* Al₃LaSc₂, (110) thin film, approximately 12 Å thick, indexed in the ordered unit cell, with In on the outermost Al sites: HSE06 calculated band gap 0.00 eV
* rock-salt ClNa (Fm-3m, no. 225): WC calculated band gap 5.04 eV; vs measured: band gap 8.5 eV (rock-salt, approximate)
* IrPS₃Se (C2/m, no. 12), atomically thin sheet, 1 layer thick: rev-vdW-DF2 calculated band gap 1.43 eV
* AlGa₅P₆Si₆ (Cm, no. 8): HSE06 calculated band gap 1.66 eV